Formula; System; Theory; Remark; Nuclear quadrupole coupling constant C_Q of ¹⁷O [MHz]
amorphous phase of InGaZnO4 (3 K/ps quench); O atom (bonded to 1 In, 1 Ga and 2 Zn at 1.87 to 2.24 Å), defect-free, quenched sample 2; HSE06 on r2SCAN geometries; "such values missed their lab check; a learned potential made the glass"; -3.02